Computed values

Task: estimate the DFT-r2SCAN result for Pd4P (I41/a, No. 88).
Answer: energy of formation -0.42 eV/atom

Task: estimate the rev-vdW-DF2 result for a free-standing 2D crystal of PtTeCl2 (P-1, No. 2) (1 ML).
Answer: mean electron mass 0.84 m_e

Q: What does DFT-HSE06 give for a (001)-oriented GaBiSe3 surface (P21/m, No. 11) (20.0 Å slab)?
A: The surface energy is 0.31 J/m2.

Task: estimate the DFT-HSE06 result for the Sn_Al defect (site 1 of 3) in Al3Ga5As7Sb (Pm, No. 6) (1 out of 6) (remark: doubtful).
Answer: substitution energy 2.02 eV

Task: estimate the DFT-r2SCAN result for Al3CuCo (R3m, No. 160).
Answer: density of states within about 0.4 eV of the Fermi level 0.433 states/eV per atom, spin polarisation near the Fermi level -26.45 % and largest spin moment on one atom 1.713 μB

Q: What does HISS give for a (100)-oriented Al4RhY2Ge2 surface (I4/mmm, No. 139) (8.3 Å slab)?
A: The density of states within about 0.2 eV of the Fermi level is 0.368 states/eV per atom.

Q: What does HISS give for a (11-20)-oriented AuPt2Sr6 surface (P-31m, No. 162) (7.4 Å slab)?
A: The calculated band gap is 0.00 eV.

Q: What does PET-OMat-S (machine-learned potential) give for WPtAu (P4/nmm)?
A: The volume is 16.5 Å³/atom.

Q: What does DFT-r2SCAN give for the Nb_V defect (8-fold site) in SnV7 (I4/mmm, No. 139) (1 out of 28)?
A: The lattice constant a is 4.324 Å, the lattice constant c is 12.30 Å, the mean distance from the doped site to its 8 nearest neighbours is 2.617 Å and the change in volume per atom is 1.102 %.

Q: What does rev-vdW-DF2 give for a free-standing 2D crystal of manganese gallium sulfide (R3m, No. 160) (1 ML)?
A: The mean distance to the nearest neighbour is 2.317 Å, the height between the outermost atoms is 9.197 Å and the lattice constant a is 3.666 Å.

Q: What does DFT-r2SCAN give for the Ag_Pt defect (next to 8 Al, 1 Cu, 4 Ni and 1 Pt) in Al6CuNi3Pt2 (Cm, No. 8) (1 out of 6)?
A: The lattice constant a is 12.56 Å, the lattice constant b is 4.179 Å, the lattice constant c is 7.259 Å, the mean distance from the doped site to its 14 nearest neighbours is 2.768 Å and the change in volume per atom is 0.567 %.

Q: What does DFT (LDA) give for NiCuRuW (Pmmm, No. 47)?
A: The density of states within about 0.4 eV of the Fermi level is 0.732 states/eV per atom.

Q: What does DFT-HSE06 give for Hg3ZnBa8O12 (P1, No. 1)?
A: The density is 7.109 g/cm³, the mean distance to the nearest neighbour is 2.286 Å, the lattice constant a is 6.133 Å, the lattice constant b is 6.583 Å, the lattice constant c is 12.76 Å and the mean distance from Zn to its 4 nearest neighbours is 2.014 Å.

Q: What does DFT (LDA) give for Au4Rb3CsO4 (Imm2, No. 44) (remark: doubtful: it includes the strain energy of another functional's geometry)?
A: The energy of mixing from RbAuO and CsAuO in the I4/mmm structure is 4.874 meV/atom.

Q: What does DFT-r2SCAN give for a (001)-oriented Cu4MgP2 surface (P42/mnm, No. 136) (7.4 Å slab) (remark: doubtful)?
A: The work function is 5.09 eV.

Q: What does r2SCAN-L give for Y4AsP2 (P21/m)?
A: The density of states within about 0.4 eV of the Fermi level is 0.583 states/eV per atom.

Task: estimate the r2SCAN+rVV10 result for Co2CuSrF8 (Cmmm, No. 65).
Answer: largest spin moment on one atom 2.729 μB

Q: What does DFT-r2SCAN give for the neutral V_Si defect (site 13 of 14) in ordered Sn0.0625Ge0.0625Si0.875 (Cm, No. 8) (48 atoms per supercell)?
A: The mean outward shift of the defect site's first shell of neighbours is -0.552 Å and the largest shift of a host atom is 1.845 Å.

Q: What does DFT-r2SCAN give for La2Au3GaAl4 (P-4m2)?
A: The density of states within about 0.4 eV of the Fermi level is 0.419 states/eV per atom.

Q: What does DFT-r2SCAN give for the Nb_Sc defect in Au2RhSc (P4/mmm, No. 123) (1 out of 8)?
A: The substitution energy is 2.87 eV.

Task: estimate the DFT-HSE06 result for a (100)-oriented InCu3Se4 surface (I-42m, No. 121) (11.2 Å slab).
Answer: work function 5.34 eV

Task: estimate the DFT-HSE06 result for a (100)-oriented Sn3ScMg2 surface (Cmmm, No. 65) (4.5 Å slab).
Answer: work function 3.80 eV

Task: estimate the OFR2 result for the Mo_Rh defect in L12 Rh3V (1 out of 24).
Answer: density of states within about 0.4 eV of the Fermi level 0.762 states/eV per atom

Q: What does DFT-HSE06 give for the neutral V_Rh defect in InZnRhZr (F-43m, No. 216) (32-site supercell, all Δμ = 0 relative to the elemental phases) (remark: doubtful: it includes the strain energy of another functional's geometry)?
A: The defect formation energy is 2.55 eV.